Calculated properties

compound & space group & theory & formation energy [eV/atom] \\
\hline
BaAuSn & P63/mmc & GGA-PBEsol & -0.69 \\
MnReAl$_{10}$ intermetallic & Imm2, no. 44 & r2SCAN meta-GGA & -0.16 \\
BaAuGa$_3$ intermetallic & I4mm, no. 107 & HSE06 hybrid DFT & -0.55 \\
Bi4TeSO12 & C222 & MACE-MPA-0+D3(BJ) (machine-learned potential) & -1.48 \\
Ca$_3$HfZr$_2$Bi$_6$ intermetallic & C2/m, no. 12 & GGA-PBEsol & -0.57 \\
K4 Li4 S1 Se1 Te2 & I4mm & HSE06 hybrid DFT & -1.25 \\
MgSiN2 & R3m & GGA-PBEsol & -0.92 \\
RhNiCuGa intermetallic & F$\bar{4}$3m, no. 216 & RPA@r2SCAN & -0.37 \\
AgCd2AlS4 & I-42m & GGA-PBEsol & -0.71 \\
ZrIrPtZn intermetallic & I$\bar{4}$m2, no. 119 & HSE06 hybrid DFT & -0.95 \\
LaYInZn intermetallic & F$\bar{4}$3m, no. 216 & SCAN+rVV10 & -0.54 \\
strontium calcium gold phosphide (SrCaAu$_2$P$_2$) & Imm2, no. 44 & r2SCAN meta-GGA & -1.02 \\